Calculated properties

| Crystal | Symmetry | System | Method | Remark | Result |
|---|---|---|---|---|---|
| bare Ge(111), with adatoms and rest atoms (2×2) | - | recoil ejection of Ge from the surface, kick along the outward normal to the Ge atom, which has 4 Ge-Ge bonds to the surface and is outermost, 1.66 nm² cell at 0 K | DFT (r2SCAN) | on a coarse k-mesh that may miss the band edges | computed slab Eg before the momentum kick 0.58 eV |
| calcium oxide (CaO) | Fm-3m, #225 | (110) face, 15.2 Å slab, relaxed in the 1×1 cell, cut between atomic planes 1.69 Å apart, with Ca and O outermost on both sides | DFT (r2SCAN) | on a k-mesh that may miss the band edges | computed slab bandgap with surface states 2.68 eV |